First-principles data

We ran PBEsol on r2SCAN geometries on the point defect Ge_i in tetragonal Nb4N3 (space group I4/mmm, tetragonal) (remark: not checked against measurements) and found that its solution energy of Ge relative to bulk Ge is 3.38 eV. We ran optB86b-vdW on r2SCAN geometries on Be on Al's site in OsAl (space group Pm-3m) (remark: not checked against measurements) and found that its heat of solution of beryllium (references: bulk Be and bulk Al) is 1.09 eV. When the point defect Be_Mo in cubic trimolybdenum silicide (space group Pm-3n, cubic) (Δμ_i ≤ 0 and vacancy E_f ≥ 0 as the only bounds on the rich limits, no limits from other compounds) is calculated with PBEsol on r2SCAN geometries (remark: not checked against measurements), the heat of solution of bulk beryllium at the Mo-rich limit is 1.47 eV and the heat of solution of bulk beryllium at the Si-rich limit is 0.97 eV. We ran DFT-r2SCAN on the point defect Ir_N in trigonal niobium subnitride (space group P-31m, trigonal) (most stable of the symmetry-inequivalent sites, chemical-potential limits from the pure elements or the onset of spontaneous vacancies, other compounds neglected) (remark: not checked against measurements) and found that its heat of solution of bulk iridium at the Nb-rich limit is 3.52 eV and its heat of solution of bulk iridium at the N-rich limit is 6.68 eV. We ran r2SCAN+rVV10 on r2SCAN geometries on an extra Sn atom in amorphous Ta3N5 (charge +3, Fermi level at mid-gap, mean over cells' lowest sites) (remark: not checked against measurements; a learned potential made the glass; charge or spin leaves the guest in some cells) and found that its solution energy relative to bulk Sn is -1.08 eV and its E_sol (ref. free Sn atom) is -4.47 eV. We ran RPBE on r2SCAN geometries on the point defect Pd_i in orthorhombic molybdenum mononitride (space group Pnma, orthorhombic) (remark: not checked against measurements; the perfect host can distort, which makes this less sure; it pushes an atom of N off its site) and found that its solution energy of Pd relative to bulk Pd is 7.29 eV. We ran optB86b-vdW on r2SCAN geometries on the point defect Rh_N in trigonal tantalum heminitride (space group P-31m, trigonal) (most stable of the symmetry-inequivalent sites, chemical-potential limits from the pure elements or the onset of spontaneous vacancies, other compounds neglected) (remark: not checked against measurements) and found that its heat of solution of bulk rhodium at the Ta-rich limit is 3.84 eV and its heat of solution of bulk rhodium at the N-rich limit is 6.94 eV. We ran DFT-r2SCAN on the point defect Bi_Hf in cubic hafnium(III) nitride (space group Fm-3m, cubic) (Δμ_i ≤ 0 and vacancy E_f ≥ 0 as the only bounds on the rich limits, no limits from other compounds) (remark: not checked against measurements) and found that its heat of solution of bulk bismuth at the Hf-rich limit is 7.61 eV and its heat of solution of bulk bismuth at the N-rich limit is 6.72 eV. We ran RPBE on rescaled r2SCAN geometries on P bound to the O vacancy in tetragonal iridium(IV) oxide (space group P42/mnm, tetragonal) (P coordination: 3 Ir + 1 O, incl. E_f of the O vacancy, μ_P from P2(g), μ_O from elemental O) (remark: not checked against measurements) and found that its solution energy without ZPE correction is 1.49 eV and its zero-point-corrected dissolution energy (zero-point term from r²SCAN) is 1.56 eV. When an extra Nb atom in amorphous W50Si20N30 (relaxed from the largest voids, mean over sites) is calculated with PBEsol on r2SCAN geometries (remark: not checked against measurements; a learned potential made the glass; an estimate, as the glass settled further at some sites), the solution energy relative to bulk Nb is -0.68 eV. When the point defect Cr_Al in cubic gold dialuminide (space group Fm-3m, cubic) (Δμ_i ≤ 0 and vacancy E_f ≥ 0 as the only bounds on the rich limits, no limits from other compounds) is calculated with PBEsol on r2SCAN geometries (remark: not checked against measurements), the heat of solution of bulk chromium at the Au-rich limit is 1.21 eV and the heat of solution of bulk chromium at the Al-rich limit is 1.89 eV. When an extra Ga atom in hydrogenated amorphous silicon carbonitride (SiCN:H) with 21% H (charge +3, Fermi level at mid-gap, mean over cells' lowest sites) is calculated with DD-PBE0 on r2SCAN geometries (remark: not checked against measurements; the glass is a bond-switching model; the guest binds to a flaw of the glass in some cells; the glass settled further in some cells), the E_sol (ref. free Ga atom) is 0.49 eV. When the point defect Ga_Si in orthorhombic titanium disilicide (space group Cmcm, orthorhombic) (lowest-energy inequivalent site) is calculated with PBEsol on r2SCAN geometries (remark: not checked against measurements), the heat of solution of gallium (references: bulk Ga and bulk Si) is 0.14 eV. When the point defect Re_Ir in orthorhombic iridium monosilicide (space group Pnma, orthorhombic) is calculated with DFT-r2SCAN (remark: not checked against measurements), the heat of solution of rhenium (references: bulk Re and bulk Ir) is 1.46 eV. We ran optB86b-vdW on r2SCAN geometries on Sb on Mo's site in MoSi2 (space group I4/mmm) (remark: not checked against measurements; may not be converged with the cell's size) and found that its heat of solution of antimony (references: bulk Sb and bulk Mo) is 6.82 eV. We ran HSE06 on r2SCAN geometries on magnesium interstitial in amorphous Ta3N5 (charge state q = +2, electron chemical potential at midgap, average over the cells' most stable sites) (remark: not checked against measurements; a learned potential made the glass; the glass settled further in some cells) and found that its E_sol (ref. free Mg atom) is -5.13 eV.